Calculated properties

LuRh₂ Laves phase, r2SCAN-relaxed structure by r2SCAN + SOC + Boltzmann transport with a constant mean free path (remark: not checked against measurements) -> Δρ⊥/ρ0 (orbital, averaged over three axes, Bλ = 100 T·nm) 2.3 %, Δρ⊥/ρ0 (orbital, averaged over three axes, Bλ = 1000 T·nm) 59 %, ordinary (orbital) longitudinal magnetoresistance averaged over three axes at a field–mean-free-path product of 100 T nm 0.70 %, ordinary (orbital) longitudinal magnetoresistance averaged over three axes at a field–mean-free-path product of 1000 T nm 13 %
LaAlSi2 (space group P-3m1), r2SCAN structure by HSE06 + Boltzmann transport with a constant mean free path (remark: not checked against measurements) -> Δρ⊥/ρ0 (orbital, averaged over three axes, Bλ = 100 T·nm) 2.2 %, Δρ⊥/ρ0 (orbital, averaged over three axes, Bλ = 1000 T·nm) 80 %, ordinary (orbital) longitudinal magnetoresistance averaged over three axes at a field–mean-free-path product of 100 T nm 1.8 %, ordinary (orbital) longitudinal magnetoresistance averaged over three axes at a field–mean-free-path product of 1000 T nm 32 %
B1 CTa, r2SCAN-relaxed structure by r2SCAN + SOC + Boltzmann transport with a constant mean free path (remark: not checked against measurements) -> Δρ⊥/ρ0 (orbital, averaged over three axes, Bλ = 100 T·nm) 0.23 %, Δρ⊥/ρ0 (orbital, averaged over three axes, Bλ = 1000 T·nm) 10 %, ordinary (orbital) longitudinal magnetoresistance averaged over three axes at a field–mean-free-path product of 100 T nm 0.089 %, ordinary (orbital) longitudinal magnetoresistance averaged over three axes at a field–mean-free-path product of 1000 T nm 2.9 %
LaRh₃ (space group R-3m, rhombohedral), r2SCAN-relaxed structure by PBEsol + Boltzmann transport with a constant mean free path (remark: not checked against measurements) -> Δρ⊥/ρ0 (orbital, averaged over three axes, Bλ = 100 T·nm) 3.1 %, Δρ⊥/ρ0 (orbital, averaged over three axes, Bλ = 1000 T·nm) 66 %, ordinary (orbital) longitudinal magnetoresistance averaged over three axes at a field–mean-free-path product of 100 T nm 1.4 %, ordinary (orbital) longitudinal magnetoresistance averaged over three axes at a field–mean-free-path product of 1000 T nm 23 %
GeYZn (space group P6₃/mmc, hexagonal), r2SCAN-relaxed structure by r2SCAN + SOC + Boltzmann transport with a constant mean free path (remark: not checked against measurements) -> Δρ⊥/ρ0 (orbital, averaged over three axes, Bλ = 100 T·nm) 3.1 %, Δρ⊥/ρ0 (orbital, averaged over three axes, Bλ = 1000 T·nm) 77 %, ordinary (orbital) longitudinal magnetoresistance averaged over three axes at a field–mean-free-path product of 100 T nm 0.20 %, ordinary (orbital) longitudinal magnetoresistance averaged over three axes at a field–mean-free-path product of 1000 T nm 2.1 %
GeRh₃Y₂ (space group R-3m, rhombohedral), r2SCAN-relaxed structure by LAK + Boltzmann transport with a constant mean free path (remark: not checked against measurements) -> Δρ⊥/ρ0 (orbital, averaged over three axes, Bλ = 100 T·nm) 0.70 %, Δρ⊥/ρ0 (orbital, averaged over three axes, Bλ = 1000 T·nm) 26 %, ordinary (orbital) longitudinal magnetoresistance averaged over three axes at a field–mean-free-path product of 100 T nm 0.44 %, ordinary (orbital) longitudinal magnetoresistance averaged over three axes at a field–mean-free-path product of 1000 T nm 19 %
LaP₂Ru₂ (space group I4/mmm, tetragonal), r2SCAN-relaxed structure by r2SCAN + SOC + Boltzmann transport with a constant mean free path (remark: not checked against measurements) -> Δρ⊥/ρ0 (orbital, averaged over three axes, Bλ = 100 T·nm) 0.35 %, Δρ⊥/ρ0 (orbital, averaged over three axes, Bλ = 1000 T·nm) 15 %, ordinary (orbital) longitudinal magnetoresistance averaged over three axes at a field–mean-free-path product of 100 T nm 0.17 %, ordinary (orbital) longitudinal magnetoresistance averaged over three axes at a field–mean-free-path product of 1000 T nm 8.0 %
GaPdY (space group Pnma, orthorhombic), r2SCAN cell and atomic positions, with c > a > b by PBEsol + Boltzmann transport with a constant mean free path (remark: not checked against measurements) -> Δρ⊥/ρ0 (orbital, averaged over three axes, Bλ = 100 T·nm) 2.4 %, Δρ⊥/ρ0 (orbital, averaged over three axes, Bλ = 1000 T·nm) 53 %, ordinary (orbital) longitudinal magnetoresistance averaged over three axes at a field–mean-free-path product of 100 T nm 1.3 %, ordinary (orbital) longitudinal magnetoresistance averaged over three axes at a field–mean-free-path product of 1000 T nm 22 %
Sn₂Zr (space group Fddd, orthorhombic), r²SCAN geometry, a < b < c setting by r2SCAN + SOC + Boltzmann transport with a constant mean free path (remark: not checked against measurements) -> Δρ⊥/ρ0 (orbital, averaged over three axes, Bλ = 100 T·nm) 0.97 %, Δρ⊥/ρ0 (orbital, averaged over three axes, Bλ = 1000 T·nm) 33 %, ordinary (orbital) longitudinal magnetoresistance averaged over three axes at a field–mean-free-path product of 100 T nm 0.38 %, ordinary (orbital) longitudinal magnetoresistance averaged over three axes at a field–mean-free-path product of 1000 T nm 12 %
CSnTi₂ MAX phase (space group P6₃/mmc, hexagonal), r2SCAN-relaxed structure by PBEsol + Boltzmann transport with a constant mean free path (remark: not checked against measurements) -> Δρ⊥/ρ0 (orbital, averaged over three axes, Bλ = 100 T·nm) 0.54 %, Δρ⊥/ρ0 (orbital, averaged over three axes, Bλ = 1000 T·nm) 22 %, ordinary (orbital) longitudinal magnetoresistance averaged over three axes at a field–mean-free-path product of 100 T nm 0.25 %, ordinary (orbital) longitudinal magnetoresistance averaged over three axes at a field–mean-free-path product of 1000 T nm 6.5 %
Sn₄Sr (space group Cmcm, orthorhombic), r2SCAN-relaxed structure, a < c < b by PBEsol + Boltzmann transport with a constant mean free path (remark: not checked against measurements) -> Δρ⊥/ρ0 (orbital, averaged over three axes, Bλ = 100 T·nm) 6.8 %, Δρ⊥/ρ0 (orbital, averaged over three axes, Bλ = 1000 T·nm) 140 %, ordinary (orbital) longitudinal magnetoresistance averaged over three axes at a field–mean-free-path product of 100 T nm 3.2 %, ordinary (orbital) longitudinal magnetoresistance averaged over three axes at a field–mean-free-path product of 1000 T nm 47 %
Ni₄P₂Y (space group P4₂/mnm, tetragonal), r2SCAN-relaxed structure by r2SCAN + SOC + Boltzmann transport with a constant mean free path (remark: not checked against measurements) -> Δρ⊥/ρ0 (orbital, averaged over three axes, Bλ = 100 T·nm) 4.1 %, Δρ⊥/ρ0 (orbital, averaged over three axes, Bλ = 1000 T·nm) 84 %, ordinary (orbital) longitudinal magnetoresistance averaged over three axes at a field–mean-free-path product of 100 T nm 1.3 %, ordinary (orbital) longitudinal magnetoresistance averaged over three axes at a field–mean-free-path product of 1000 T nm 20 %
TaPt3 (space group P21/m), r2SCAN structure, axes a < b < c by LAK + Boltzmann transport with a constant mean free path (remark: not checked against measurements) -> Δρ⊥/ρ0 (orbital, averaged over three axes, Bλ = 100 T·nm) 1.6 %, Δρ⊥/ρ0 (orbital, averaged over three axes, Bλ = 1000 T·nm) 45 %, ordinary (orbital) longitudinal magnetoresistance averaged over three axes at a field–mean-free-path product of 100 T nm 0.74 %, ordinary (orbital) longitudinal magnetoresistance averaged over three axes at a field–mean-free-path product of 1000 T nm 18 %
AlNZr₃ (space group Cmcm, orthorhombic), r2SCAN-relaxed structure, a < c < b by LAK + Boltzmann transport with a constant mean free path (remark: not checked against measurements) -> Δρ⊥/ρ0 (orbital, averaged over three axes, Bλ = 100 T·nm) 1.9 %, Δρ⊥/ρ0 (orbital, averaged over three axes, Bλ = 1000 T·nm) 57 %, ordinary (orbital) longitudinal magnetoresistance averaged over three axes at a field–mean-free-path product of 100 T nm 0.70 %, ordinary (orbital) longitudinal magnetoresistance averaged over three axes at a field–mean-free-path product of 1000 T nm 15 %
Ca₄In₂N (space group I4₁/amd, tetragonal), r2SCAN-relaxed structure by r2SCAN + Boltzmann transport with a constant mean free path (remark: not checked against measurements) -> Δρ⊥/ρ0 (orbital, averaged over three axes, Bλ = 100 T·nm) 1.9 %, Δρ⊥/ρ0 (orbital, averaged over three axes, Bλ = 1000 T·nm) 45 %, ordinary (orbital) longitudinal magnetoresistance averaged over three axes at a field–mean-free-path product of 100 T nm 0.19 %, ordinary (orbital) longitudinal magnetoresistance averaged over three axes at a field–mean-free-path product of 1000 T nm 1.3 %
AuCaIn₂ (space group Cmcm, orthorhombic), r2SCAN-relaxed structure, a < c < b by LAK + Boltzmann transport with a constant mean free path (remark: not checked against measurements) -> Δρ⊥/ρ0 (orbital, averaged over three axes, Bλ = 100 T·nm) 1.6 %, Δρ⊥/ρ0 (orbital, averaged over three axes, Bλ = 1000 T·nm) 33 %, ordinary (orbital) longitudinal magnetoresistance averaged over three axes at a field–mean-free-path product of 100 T nm 0.66 %, ordinary (orbital) longitudinal magnetoresistance averaged over three axes at a field–mean-free-path product of 1000 T nm 14 %